{"formula": "hydroxylated monoclinic ZrO2(-111), with 4.5 bridging OH per nm²", "case": "reaction MoO2Br2 → MoO2Br* + Br*, 1.33 nm² cell", "xc": "HSE06-D3(BJ)//r²SCAN+rVV10", "remark": "r2SCAN+rVV10 missed its lab check on barriers; an approximate top, which may be no true saddle; an unconfirmed saddle; includes a rearrangement of the surface; the adsorbed molecule has a nearly broken bond", "activation barrier from the adsorbed state [eV]": 0.02}